Calculated properties

At the r2SCAN+rVV10 level, Tl2Sb2Te (space group R-3m, rhombohedral) shows a mean atomic volume of 33 Å³/atom.
At the r2SCAN+rVV10 level, GaCrMoTe4 (space group P3m1, trigonal) shows a mean atomic volume of 26 Å³/atom.
According to r2SCAN, the (101) surface of NiPd2Ag (space group P4/mmm) has a γ_surf of 1.5 J/m^2.
According to r2SCAN, Sr2Ca3O5 (space group P4/nmm) has a mean atomic volume of 15 Å³/atom.
According to diffusion Monte Carlo on cohesion (with LDA's fixed nodes, against r2SCAN), α-aluminium fluoride has a diffusion Monte Carlo correction to the cohesive energy of 0.04 eV per atom.
At the r2SCAN+DMFT at 600 K with a fixed double counting, paramagnetic level, Ti3Mn3GeSi2 (space group Pnma, orthorhombic) shows a calculated paramagnetic-phase band gap from dynamical mean-field theory of 0.0 eV, a largest DMFT instantaneous on-site magnetic moment (z component) of 2.51 μ_B and a largest long-lived local moment along one axis in paramagnetic DMFT of 1.73 μ_B.
At the r2SCAN+DMFT at 600 K with a fixed double counting level, Nb4VN5 (space group P63/mmc, hexagonal) (double counting: fixed, bands: r2scan, kelvin: 600) shows a share of the density of states projected onto magnetic ions at the poorer gap edge in dynamical mean-field theory (0 if there is no gap or a wide band sets it) of 0.00 %.
According to r2SCAN, Sr2Fe5Pt12 (space group R-3m) has a density of 14.56 g/cm^3, an energy relative to the most stable decomposition products of 93 meV atom⁻¹, a cohesion energy of 5.42 eV per atom and a N(E_F) of 0.83 per eV per atom.
At the r2SCAN level, the (114) facet of GdCo2Ga2 (space group I4/mmm, tetragonal) shows a γ_surf of 1.5 J/m^2.
At the r2SCAN level, ZrTcZn4 (space group F-43m, cubic) shows a density of 8.56 g/cm^3, an energy relative to the most stable decomposition products of -56 meV atom⁻¹, a cohesion energy of 3.30 eV per atom and a N(E_F) of 0.46 per eV per atom.
At the r2SCAN+U level, Sr2MoO4 (space group I4/mmm, tetragonal) shows a bulk modulus B_0 of 138 GPa.
At the r2SCAN+rVV10 level, Ag4P3 (space group C2/m) shows a mean atomic volume of 18 Å³/atom.
At the r2SCAN+rVV10 level, TaPtTe3 (space group P3, trigonal) shows a formation enthalpy of -0.4 eV per atom.
At the r2SCAN level, Eu3Dy2Si3 (space group P4/mbm, tetragonal) shows a mean atomic volume of 26 Å³/atom.
According to r2SCAN, VGaSi2 (space group P4/nmm, tetragonal) has a density of 4.83 g/cm^3, an energy relative to the most stable decomposition products of 204 meV atom⁻¹, a cohesion energy of 4.36 eV per atom and a N(E_F) of 0.54 per eV per atom.
At the r2SCAN level, the (001) facet of Y2Cr3S12 (space group P-1, triclinic) shows a γ_surf of 0.2 J/m^2.